DFT results

Fe3PtCo (space group #99) by MACE-MPA-0 (machine-learned potential) => polycrystalline shear modulus in the Voigt-Reuss-Hill approximation 82.03 GPa, VRH-averaged elastic modulus E 216.3 GPa, single-crystal elastic constant C11 286.9 GPa, single-crystal elastic constant C12 124.3 GPa, single-crystal elastic constant C13 178.1 GPa, single-crystal elastic constant C33 254.5 GPa